Within HSE06 ΔSCF on r2SCAN+rVV10 geometries, a surface Hf atom (bonded to 6 O, and to O of the adsorbate; 1.7 Å below the adsorbate-free surface's top heavy atom; one of 3 alike) beside intact adsorbed dicobalt hexacarbonyl tert-butylacetylene on monoclinic HfO2(-111) hydroxylated to 2.3 bridged and 2.3 terminal OH groups/nm² (coverage 0.76 per nm²) (remark: its lab check passed, but had no case like this; less sure, as electrons probably drifted into a level that the hole pulls down; less sure for a transition metal in a compound) is found to have a Hf 4f7/2 chemical shift referenced to the substrate's own Hf 4f7/2 line of 0.33 eV.